crystal	space group	case	functional	result	expt.
LaAu3In4	P4/nmm, no. 129	-	DFT (r2SCAN)	net magnetic moment μ 0.0 Bohr magnetons per atom	-
Cu2CrSnS4	I-42m, no. 121	-	r²SCAN+rVV10	mass density 4.44 g/cm^3; decomposition energy (negative if stable) 169 meV atom⁻¹; cohesive energy 3.95 eV/atom	-
zinc-blende BeO	-	-	hybrid DFT (HSE06)	calculated minimum direct band gap 9.52 eV	BeO (P63mc): band gap 10.6 eV
LiBePdBr5	Pm, no. 6	-	r²SCAN+rVV10	mass density 4.33 g/cm^3; decomposition energy (negative if stable) 38 meV atom⁻¹; cohesive energy 3.15 eV/atom	-
NaSbP2Se6	P2_1, no. 4	-	DFT (r2SCAN)	high-frequency dielectric constant 6.93; min. optical phonon freq. (Γ point) 27 cm⁻¹; top of the phonon spectrum at Γ with the LO–TO correction applied 525 cm⁻¹	-
Li4SrAs2	R-3m, no. 166	-	r²SCAN+rVV10	formation energy -1.0 eV/atom	-
Ba3H2S2Br4	R3m	-	r²SCAN+rVV10	mass density 3.89 g/cm^3; cohesive energy 3.99 eV/atom	-
BaSm2O4	Pnma	temperature: 300	Boltzmann equation in r²SCAN	mean phonon thermal conductivity at 300 K calculated with the r2SCAN functional 3.91 W/(m·K); 300 K lattice thermal conductivity (LTC) in the lowest-κ direction from r2SCAN Boltzmann transport calculations 2.51 W/(m·K); lattice thermal conductivity anisotropy ratio κ_max/κ_min at 300 K (BTE, r2SCAN) 2.46; r2SCAN average phonon linewidth-to-frequency ratio at 300 K 2.9 %; off-diagonal fraction κOD/κL at 300 K (BTE, r2SCAN) 11 %	-